First-principles data

When MoZrB3 [Cmcm] is calculated with DFT-r2SCAN, the interband ε_2 at 3 eV is 17 and the interband ε_2 at 5 eV is 11.
When Sr3SbP [Pnma] is calculated with r2SCAN+rVV10 shifted to the HSE06 gap, the refractive index n along [100] at λ = 589 nm is 3.62, the refractive index along the b axis at 589 nm is 3.49 and the c-axis refractive index at 589 nm is 3.39.
We ran DFT-r2SCAN on Pt3Fe [I4/mmm] and found that its ratio of absorption cross-section to particle volume for a small sphere suspended in water at wavelengths of 400 to 700 nm is 10 μm²/μm³ and its ratio of absorption cross-section to particle volume for a small sphere suspended in water at wavelengths of 700 to 1350 nm is 3.4 μm²/μm³.
When YSrLi2F8 [I-4] is calculated with DFT-r2SCAN, the g(E_F) is 0.85 per eV per atom.
We ran r2SCAN+U shifted to the HSE06 gap on SrLaMnSbO6 [Pc] and found that its absorption threshold for vertical transitions at α = 1 μm⁻¹ is 3.93 eV, its theoretical excess of the optical onset over the energy gap is 0.56 eV, its absorption threshold for vertical transitions at α = 10 μm⁻¹ is 4.53 eV, its direct absorption coefficient at 589 nm is 0.00 per μm and its ideal PCE at 0.5 μm absorber thickness (direct transitions only) is 0.4 %.
When Pd6Ca2Sb [C2/m] is calculated with DFT-r2SCAN, the average net Bader charge per Ca atom is 1.42 e, the average net Bader charge per Pd atom is -0.52 e and the average net Bader charge per Sb atom is 0.31 e.
We ran r2SCAN + spin-orbit coupling on Na3K2CsCl6 [C2/m] and found that its SOC-induced valence-band spin splitting is 0.00 meV, its k-linear spin-splitting coefficient of the valence band is 0.00 eV Å, its spin splitting of the conduction band is 0.00 meV and its SOC-induced spin-splitting parameter α (conduction band) is 0.00 eV Å.
When Cu15Mn2Y2 [R-3m] is calculated with DFT-r2SCAN, the average volume per atom is 13.7 Å³/atom.
We ran DFT-r2SCAN on PtRu3Y2Si4 [P-4m2] and found that its elastic constant C11 is 290 GPa, its elastic constant C12 is 122 GPa, its elastic constant C13 is 102 GPa, its elastic constant C33 is 262 GPa, its elastic constant C44 is 91.9 GPa and its elastic constant C66 is 132 GPa.
We ran r2SCAN+rVV10 on HfAc2Rb2Se6 [C2/m] and found that its number of electrons in occupied 4p states per Rb atom is 6.0, its occupied Rb 4p band center relative to the valence band maximum is -10.30 eV, its number of electrons in occupied 6d states per Ac atom is 1.8, its number of electrons in occupied 5f states per Ac atom is 0.5, its occupied Ac 5f band center relative to the valence band maximum is -2.21 eV and its number of electrons in occupied 5d states per Hf atom is 2.5.
When Ni2MgLaAs2 [P-3m1] is calculated with DFT-r2SCAN, the formation enthalpy is -0.85 eV per atom.
When AgNi2Y2 [P4/mbm] is calculated with DFT-r2SCAN, the PDOS(E_F) of yttrium 4d orbitals per eV per atom of Y is 0.86, the PDOS(E_F) of nickel 3d orbitals per eV per atom of Ni is 0.44 and the PDOS(E_F) of silver 4d orbitals per eV per atom of Ag is 0.059.
When BeSnF4 [P21/m] is calculated with r2SCAN + spin-orbit coupling, the SOC-induced valence-band spin splitting is 0.00 meV, the k-linear spin-splitting coefficient of the valence band is 0.00 eV Å, the spin splitting of the conduction band is 0.00 meV and the SOC-induced spin-splitting parameter α (conduction band) is 0.00 eV Å.
We ran DFT-r2SCAN on AlGaNi [Pnma] and found that its worst-axis resistivity scaling figure of merit ρ_0 × λ is 15.9 ×10⁻¹⁶ Ω m².
We ran DFT-r2SCAN on SnAuNi2 [Fm-3m] and found that its elastic constant C11 is 175 GPa, its elastic constant C12 is 164 GPa and its elastic constant C44 is 70.6 GPa.
When LaCa3 [P4/nmm] is calculated with DFT-r2SCAN, the logarithmic volume derivative of the magnetic moment is 1.76 and the K is 18.9 GPa.